Calculated properties

DFT (PBEsol) predicts that Sn₂Si₂CGe₃ (Amm2) (-4.5% uniaxial strain parallel to [001]) has a lowest optical phonon at the zone centre (negative if imaginary) of 43.58 cm⁻¹. PBEsol+D3(BJ) predicts that the calcium aluminum oxide Ca₃AlO (Pm-3m) has an energy of formation of -1.4 eV/atom.